Calculated properties

According to GGA-PBEsol, Ba1 La2 O4 (space group Cmcm) (+0.75% uniaxial strain along [100]) has a strain energy of 0.434 meV atom⁻¹ and a uniaxial stress (tension positive) of 1.180 GPa. At the MACE-MPA-0 (machine-learned potential) level, La6 O2 Sn3 (space group I4/mmm) (+2.4% biaxial strain in the (001) plane, other dimensions held) shows a strain energy of 11.94 meV atom⁻¹ and an average in-plane stress (tensile positive) of 2.594 GPa. At the PET-OMAD-S (machine-learned potential) level, cubic antiperovskite Ca3GeO (+3% biaxial strain in the (001) plane, other dimensions held) shows a strain energy of 16.32 meV atom⁻¹ and an average in-plane stress (tensile positive) of 3.967 GPa. According to PET-OMAD-S (machine-learned potential), ordered HgSe0.125Te0.875 (space group Pmm2) (+1.2% biaxial strain in the (001) plane) has a strain energy of 0.812 meV atom⁻¹ and an average in-plane stress (tensile positive) of 0.316 GPa. At the PET-OMAD-S (machine-learned potential) level, A15 V3Si (space group Pm-3n) (+1.5% uniaxial strain along [111]) shows a strain energy of 1.856 meV atom⁻¹ and a uniaxial stress (tension positive) of 3.175 GPa. At the rev-vdW-DF2 level, Hf2 Se10 Sn2 Zr1 (space group P-3m1) (-2% biaxial strain in the (0001) plane) shows a strain energy of 8.735 meV atom⁻¹ and an average in-plane stress (tensile positive) of -2.784 GPa. According to MACE-MPA-0 (machine-learned potential), Ca6 Hf1 S8 (space group Fm-3m) (+1.5% uniaxial strain along [111]) has a strain energy of 1.238 meV atom⁻¹ and a uniaxial stress (tension positive) of 1.089 GPa. At the GGA-PBEsol level, ordered Sc2Te0.75Se2.25 (space group C2) (+4.5% biaxial strain in the (010) plane, other dimensions held) shows a strain energy of 31.31 meV atom⁻¹ and an average in-plane stress (tensile positive) of 4.271 GPa. According to PET-MAD-S 1.6 (machine-learned potential), ordered Ga0.5Al0.5P0.5As0.5 (space group Pmm2) (-3% biaxial strain in the (001) plane, other dimensions held) has a strain energy of 21.26 meV atom⁻¹ and an average in-plane stress (tensile positive) of -5.609 GPa. According to PET-OMat-S (machine-learned potential), Fe3 Sn1 (space group P63/mmc) (+0.5% uniaxial strain along [1-100]) has a strain energy of 0.161 meV atom⁻¹ and a uniaxial stress (tension positive) of 0.774 GPa. According to GGA-PBEsol, CaPd4O8 (space group R-3m) (+1.5% biaxial strain in the (0001) plane) has a strain energy of 4.465 meV atom⁻¹ and an average in-plane stress (tensile positive) of 3.289 GPa. According to PET-OMat-S (machine-learned potential), Ba6 N6 O1 Re2 (space group R-3) (+1.6% biaxial strain in the (0001) plane, other dimensions held) has a strain energy of 4.764 meV atom⁻¹ and an average in-plane stress (tensile positive) of 1.969 GPa.